Computed values

At the HSE06 level, the trigonal Cd₃MgSe₃Te (112̄0) surface (#156) (8.7 Å thin film) shows an average nearest-neighbor distance of 2.608 Å, a film thickness measured between the outermost atomic centers of 7.545 Å and a minimum nearest-neighbour distance of 2.509 Å.

According to r2SCAN, the (10-10) surface of Sc3CoIn3Ge2 (P-62m) (6.1 Å film) has an average nearest-neighbor distance of 2.715 Å, a film thickness measured between the outermost atomic centers of 4.456 Å and a minimum nearest-neighbour distance of 2.678 Å.